DFT results

Crystal	Space group	Method	Result	observed
Tl2TiO3	Pnma	Boltzmann equation in the hybrid HSE06	HSE06 coherence fraction κ_C/(κ_P + κ_C) at 300 K 28.33 %; ratio of κ_L along the most conductive direction to that along the least conductive at 300 K (Boltzmann transport, HSE06) 2.03; HSE06-BTE phonon thermal conductivity at 300 K, minimised over all directions 0.73 W/m-K; mode-averaged phonon linewidth normalized by frequency at 300 K with the HSE06 hybrid functional 7.6 %; average lattice thermal conductivity at 300 K from the Boltzmann transport equation (HSE06) 0.99 W/m-K	-
tetragonal Ag₂CdGeTe₄	#82	Boltzmann equation in the hybrid HSE06	HSE06 coherence fraction κ_C/(κ_P + κ_C) at 300 K 6.95 %; ratio of κ_L along the most conductive direction to that along the least conductive at 300 K (Boltzmann transport, HSE06) 1.05; HSE06-BTE phonon thermal conductivity at 300 K, minimised over all directions 1.24 W/m-K; mode-averaged phonon linewidth normalized by frequency at 300 K with the HSE06 hybrid functional 4.6 %; average lattice thermal conductivity at 300 K from the Boltzmann transport equation (HSE06) 1.26 W/m-K	-
HfV2O6	C2/m	Boltzmann equation in the hybrid HSE06	HSE06 coherence fraction κ_C/(κ_P + κ_C) at 300 K 3.98 %; mode-averaged phonon linewidth normalized by frequency at 300 K with the HSE06 hybrid functional 2.0 %	-
Li2CaGeO4	I-42m	Boltzmann equation in the hybrid HSE06	HSE06 coherence fraction κ_C/(κ_P + κ_C) at 300 K 6.14 %; ratio of κ_L along the most conductive direction to that along the least conductive at 300 K (Boltzmann transport, HSE06) 1.53; HSE06-BTE phonon thermal conductivity at 300 K, minimised over all directions 4.70 W/m-K; mode-averaged phonon linewidth normalized by frequency at 300 K with the HSE06 hybrid functional 2.3 %; average lattice thermal conductivity at 300 K from the Boltzmann transport equation (HSE06) 6.36 W/m-K	-
gallium arsenide (GaAs)	-	Boltzmann equation in the hybrid HSE06	HSE06 coherence fraction κ_C/(κ_P + κ_C) at 300 K 0.28 %; ratio of κ_L along the most conductive direction to that along the least conductive at 300 K (Boltzmann transport, HSE06) 1.00; HSE06-BTE phonon thermal conductivity at 300 K, minimised over all directions 45.05 W/m-K; mode-averaged phonon linewidth normalized by frequency at 300 K with the HSE06 hybrid functional 0.5 %; average lattice thermal conductivity at 300 K from the Boltzmann transport equation (HSE06) 45.05 W/m-K	thermal conductivity = 0.46 W/(cm K), or 46 W/(m K) (high resistivity)
trigonal gallium aluminum oxide (Ga₄Al₂O₉)	#165	Boltzmann equation in the hybrid HSE06	HSE06 coherence fraction κ_C/(κ_P + κ_C) at 300 K 6.44 %; ratio of κ_L along the most conductive direction to that along the least conductive at 300 K (Boltzmann transport, HSE06) 1.32; HSE06-BTE phonon thermal conductivity at 300 K, minimised over all directions 10.90 W/m-K; mode-averaged phonon linewidth normalized by frequency at 300 K with the HSE06 hybrid functional 1.6 %; average lattice thermal conductivity at 300 K from the Boltzmann transport equation (HSE06) 12.04 W/m-K	-
CoSO4	Cmcm	Boltzmann equation in the hybrid HSE06	HSE06 coherence fraction κ_C/(κ_P + κ_C) at 300 K 5.97 %; mode-averaged phonon linewidth normalized by frequency at 300 K with the HSE06 hybrid functional 2.6 %	-